Within transition-state theory on HSE06-D3(BJ)//r²SCAN+rVV10, tetrakis(dimethylamido)hafnium adsorbed on a full inhibitor layer of phenylphosphonic acid (bound by PhPO3H2 + OH* → PC6H5O3* + H* + H2O; 3.3 per nm²), less one molecule per cell, on amorphous HfO2 with 6.7 OH per nm² (1.19 nm² cell) (remark: not checked against measurements; one patch of a glass that a learned potential made; with estimated vibrations) is found to have an Arrhenius activation energy of molecular desorption at 250 °C of 0.89 eV, a log10 of the rate coefficient for molecular desorption in s⁻¹ at 150 °C of 8.4, a log10 of the rate coefficient for molecular desorption in s⁻¹ at 250 °C of 10.5 and a log10 of the rate coefficient for molecular desorption in s⁻¹ at 350 °C of 11.8.
The reaction Hf(NMe2)4 → C8H23HfN4* + H* (by C-H scission; Hf(NMe2)4 = tetrakis(dimethylamido)hafnium) at a full inhibitor layer of CF3C2H4SH (bound by CF3C2H4SH → C3H4SF3* + ½ H2; 6.1 per nm²), less one molecule per cell, on bare W(110) (1.48 nm² cell, gas at 10 Pa) was studied in transition-state theory on rev-vdW-DF2//r²SCAN+rVV10 (remark: not checked against measurements; the reference layer relaxed to a lower form; with estimated vibrations), where its Arrhenius activation energy for reaction from the adsorbed state (250 °C) equals 2.56 eV, its log10 k_fwd (k_fwd in s⁻¹, adsorbed reactant) at 250 °C equals -16.2, its log10 kr (reverse reaction, kr in s⁻¹) at 250 °C equals -3.1 and its log10 of the reactive sticking probability at 250 °C equals -31.6.
The reaction NiCp2 → C10H9Ni* + H* (by C-H scission; NiCp2 = bis(cyclopentadienyl)nickel) at a full inhibitor layer of (dimethylamino)trimethylsilane (bound by SiMe3(NMe2) → SiC5H14N* + ½ H2; 1.9 per nm²) on clean ruthenium (0001) surface (surface cell area 1.57 nm²) was studied in r²SCAN+rVV10 (remark: the inhibitors move aside, over an unknown barrier), where its reacting C–H bond distance at the saddle point equals 1.59 Å, its reacting H–Ru bond distance at the saddle point equals 1.63 Å and its reacting C–Ru bond distance at the saddle point equals 2.07 Å.
The reaction [C5H7O2]* + MoF6 → F* + [C5H7O2]MoF5* at a full inhibitor layer of acetylacetone (enol) (bound by Hacac → C5H7O2* + ½ H2; 3.4 per nm²) on bare (100) face of TiN (1.78 nm² supercell, gas pressure 10 Pa) was studied in transition-state theory on optB88-vdW//r²SCAN+rVV10 (remark: not checked against measurements; each molecule is taken to wait as the bound ion; from a constrained structure, not a true saddle; its electronic state is in doubt; the adsorbed precursor is ionized, so this holds only at about one per cell; the final products' energy is unknown; with estimated vibrations), where its base-10 logarithm of the per-site net rate in s⁻¹ at 250 °C, assuming no competing reactions equals -19.1, its base-10 logarithm of the per-site net rate in s⁻¹ at 400 °C, assuming no competing reactions equals -12.4 and its base-10 logarithm of the per-site net rate in s⁻¹ at 550 °C, assuming no competing reactions equals -8.5.